Relaxed structures from a DFT study of the reaction Co(CO)3(NO)* → Co(CO)2(NO)* + CO* on Co/Si-terminated CoSi(100) precovered with 5.1 CH3 per nm²

They can include metastable forms and reference structures, such as a clean host or a free molecule. Learned potentials proposed many of the starting structures, and made any amorphous part.

A slab (C6Co48H18Si48), relaxed in rev-vdW-DF2 with the first 48 atoms held:
120
Lattice="12.4992 0 0 -3.1248 9.3744 0 0 0 25" pbc="T T F"
Co 0 2.219 6
Co 6.25 2.219 6
Co 3.125 5.344 6
Co 9.374 5.344 6
Co 0 8.469 6
Co 6.25 8.469 6
Si 0.983 0 6.055
Si 7.232 0 6.055
Si 4.107 3.125 6.055
Si 10.357 3.125 6.055
Si 0.983 6.25 6.055
Si 7.232 6.25 6.055
Si 4.687 0.58 6.874
Si 10.937 0.58 6.874
Co 2.468 1.562 6.929
Co 8.718 1.562 6.929
Si 1.562 3.704 6.874
Si 7.812 3.704 6.874
Co -0.657 4.687 6.929
Co 5.593 4.687 6.929
Si -1.562 6.829 6.874
Si 4.687 6.829 6.874
Co 2.468 7.812 6.929
Co 8.718 7.812 6.929
Co 4.687 2.468 8.21
Co 10.937 2.468 8.21
Co 1.562 5.593 8.21
Co 7.812 5.593 8.21
Co -1.562 8.718 8.21
Co 4.687 8.718 8.21
Si 0.58 1.562 8.264
Si 6.829 1.562 8.264
Si 3.704 4.687 8.264
Si 9.954 4.687 8.264
Si 0.58 7.812 8.264
Si 6.829 7.812 8.264
Co 5.344 0 9.139
Co 11.594 0 9.139
Si 3.125 0.983 9.084
Si 9.374 0.983 9.084
Co 2.219 3.125 9.139
Co 8.469 3.125 9.139
Si 0 4.107 9.084
Si 6.25 4.107 9.084
Co -0.906 6.25 9.139
Co 5.344 6.25 9.139
Si 3.125 7.232 9.084
Si 9.374 7.232 9.084
Co 0.008 2.216 10.43
Co 6.264 2.214 10.413
Co 3.146 5.353 10.409
Co 9.397 5.372 10.414
Co 0.009 8.464 10.418
Co 6.269 8.486 10.418
Si 4.109 3.123 10.493
Si 10.354 3.116 10.491
Si 0.982 6.247 10.489
Si 7.237 6.271 10.471
Si -2.152 9.357 10.509
Si 4.108 9.369 10.498
Si 4.693 0.577 11.287
Si 10.945 0.573 11.334
Co 2.49 1.52 11.297
Si 1.58 3.677 11.288
Si 7.813 3.687 11.305
Co -0.639 4.636 11.34
Co 5.598 4.656 11.297
Si -1.538 6.81 11.326
Si 4.692 6.809 11.295
Co 8.735 1.528 11.367
Co 2.482 7.762 11.357
Co 8.736 7.797 11.386
Co 1.608 5.557 12.549
Co 7.841 5.61 12.517
Co 4.756 2.523 12.605
Co 10.94 2.482 12.597
Co -1.533 8.717 12.621
Co 4.709 8.69 12.574
Si 6.869 1.543 12.787
Si 0.597 1.578 12.828
Si 9.952 4.719 12.776
Si 0.601 7.79 12.805
Si 6.855 7.862 12.823
Si 3.732 4.717 12.875
Co 5.402 6.205 13.349
Co 2.212 9.359 13.34
Si 3.227 0.937 13.442
Co 2.252 3.051 13.371
Co 8.491 3.089 13.414
Co -0.839 6.169 13.398
Si 6.358 4.101 13.54
Co 8.553 9.357 13.473
Si 0.128 4.022 13.579
Si 3.251 7.174 13.649
Si 9.467 0.928 13.742
Si 9.525 7.155 13.698
H 8.281 3.218 15.18
C 7.192 3.604 15.219
C -0.432 4.822 15.248
H -0.79 5.919 15.193
C 12.055 0.674 15.31
H 11.74 1.705 15.527
C 9.049 6.835 15.535
C 2.802 7.107 15.518
H 0.625 0.569 15.554
C 8.901 0.575 15.551
H 7.806 0.657 15.624
H 6.625 2.817 15.737
H -1.256 4.28 15.735
H 7.992 7.067 15.738
H 1.8 7.509 15.736
H 7.28 4.508 15.838
H 9.229 5.774 15.76
H 2.832 6.055 15.846
H 6.063 8.923 15.829
H 0.444 4.879 15.91
H 8.348 9.364 15.946
H 3.549 7.676 16.093
H 9.685 7.453 16.187
H 9.361 1.278 16.262
